First-principles data

DFT-r2SCAN predicts that Ca6Ag2Au (space group Immm) has a volume of 30.2 Å³/atom.

DFT-r2SCAN gives RhIr3 (space group I4/mmm) a resistivity times mean free path along worst axis of 4.97 ×10⁻¹⁶ Ω m².

r²SCAN + SOC predicts that tetragonal Fe-Co-Rh compound FeCoRh6 (space group P4/mmm) has a magnetic anisotropy constant of 0.14 MJ/m³, a magnetic anisotropy energy of 0.047 meV per magnetic atom, a magnetic anisotropy field of 0.40 T, a magnetic hardness parameter of 0.48, a bound on the energy product of 153 kJ/m³ and a spin magnetisation of 0.88 T.

DFT-r2SCAN gives AuSn2 (space group I4/mcm) a unscreened plasma energy of free electrons of 6.94 eV, a lowest plasmon of 12.49 eV, a plasmonic quality −ε1/ε2 at 633 nm of 0.86, a sunlight absorbed by an opaque piece of 22 %, a daylight through a 10 nm film of 12 % and a width of hyperbolic range of 0.00 eV.

DFT-r2SCAN gives trigonal Cs2PtC2 (cesium platinum carbide) (space group P-3m1) an electron density of states mass of 0.91 m_e, an effective density of conduction states at 300 K of 2.2e+19 per cm³, a distance to the next conduction band of 0.00 eV, a hole mass of 0.47 m_e, a hole density of states mass of 4.9 m_e and an effective density of valence states at 300 K of 2.7e+20 per cm³.

r²SCAN+rVV10 gives tetragonal Ba-Au-In-Bi compound Ba2Au3InBi4 (space group P-4m2) an electrons per atom (filled shells, In 5p) of 2.0, an electrons per atom (filled shells, Bi 6s) of 1.8, a band centre from the Fermi level (filled shells, Bi 6s) of -11.23 eV, an electrons per atom (filled shells, Bi 6p) of 3.8 and a band centre from the Fermi level (filled shells, Bi 6p) of -3.10 eV.

DFT-HSE06 predicts that V4O5F7 (space group P21) has a sizes of the largest moments within atomic spheres (V) of 0.77 μB and a sizes of the largest moments within atomic spheres (O) of 0.13 μB.

r²SCAN+U+rVV10 gives monoclinic MnFe2Br8 (manganese iron bromide) (space group C2/m) a net moment of 0.00 μB/atom.

DFT-r2SCAN predicts that tetragonal ordered CaIn4.5Ga0.5 (space group P4/mmm) has an interband ε2 (0.5 eV) of 168, an interband ε2 (0.75 eV) of 131, an interband ε2 (1 eV) of 91, an interband ε2 (1.25 eV) of 56, an interband ε2 (1.5 eV) of 38 and an interband ε2 (2 eV) of 15.

DFT-HSE06 gives orthorhombic BiFePaO6 (bismuth iron protactinium oxide) (space group Cmm2) a theoretical least direct gap of 1.62 eV and a theoretical band gap with spin-orbit coupling of 1.30 eV.

DFT-HSE06 gives hexagonal Ta-Fe-Sn compound Ta2Fe3Sn (space group P63/mmc) a theoretical band gap of 0.00 eV.

DFT-r2SCAN gives kononovite (NaMg(SO4)F) an elastic constant (C11) of 102 GPa, an elastic constant (C12) of 34.8 GPa, an elastic constant (C13) of 34.7 GPa, an elastic constant (C22) of 177 GPa, an elastic constant (C23) of 42.5 GPa and an elastic constant (C33) of 118 GPa.

DFT-r2SCAN predicts that NaAu2Ga4 (space group Pnma) has a reflectance (450 nm) of 64 %, a reflectance (550 nm) of 64 %, a reflectance (633 nm) of 67 % and a reflectance (650 nm) of 68 %.

r²SCAN+rVV10 gives triclinic C15H13ClN2S (space group P-1) an energy above hull of 224 meV/atom, a cohesive energy of 5.02 eV/atom and a density of 1.47 g/cm³.

DFT-r2SCAN gives orthorhombic Ca-Zn compound Ca3Zn4 (space group Cmcm) a volume of 23.5 Å³/atom.

DFT-r2SCAN predicts that orthorhombic La-Ir-Pt-Ga compound LaIrPtGa5 (space group Imm2) (remark: metallic, and in good metals electrons carry most of the heat) has a bulk over shear modulus of 2.44, a longitudinal sound speed of 4.04 km/s, a transverse sound speed of 2.08 km/s, a mean sound speed of 2.33 km/s, a Debye temperature of 262 K and a minimum lattice thermal conductivity of 0.65 W/(m K).